| Crystal | Case | Method | Remark | Result |
|---|---|---|---|---|
| a-InGaZnO (In:Ga:Zn = 1:3:2) | O atom (neighbours Ga at 1.86 Å (which has 3 O), In at 2.08 Å (4 O), In at 2.15 Å (5 O); 2.6 Å from the defect) at an O vacancy holding one H (charge 0; as H on metal; the missing O was bonded to 1 In and 2 Ga; nearest metals Ga at 1.7 Å, In at 2.2 Å, Ga at 2.8 Å, Ga at 2.8 Å and Ga at 3.3 Å) | HSE06 on r²SCAN geometries | a learned potential made the glass; this form is never the stable one in HSE06 | net s spin on the atom (in its PAW sphere) 0.006 electrons; net p spin on the atom (in its PAW sphere) 0.062 electrons |
| vitreous MgAl2O4 | reaction Mg-O + HF → Mg-F + H-O of one molecule with one Mg-O bond, at one 1.96 Å bond picked for a low transition state, with the attacked Mg bonded to 5 O, and the leaving O to 2 Al and 1 Mg at angles of 109° and 133° to the bond, with the molecule beside it, before it reacts | r²SCAN+rVV10 | a learned potential made the glass; other bonds change too | distance from the attacked Mg to the leaving O 1.98 Å; distance from the attacked Mg to the molecule's F 3.50 Å; distance from the molecule's F to the transferred H 1.03 Å; distance from the leaving O to the transferred H 2.74 Å |